Calculated properties

InAlP2 (P-4m2) with S on 3.12% of the P sites (6.8×10²⁰ cm⁻³), ordered alloy, periodic array of neutral dopants, at the undoped r2SCAN lattice, no spin-orbit coupling by LAK on r2SCAN geometries (remark: not checked against measurements) -> rms electron–defect scattering matrix element of the dopant multiplied by supercell volume Ω, for q = 1.11 Å⁻¹ at 0.14 eV from the conduction band edge 64 eV Å³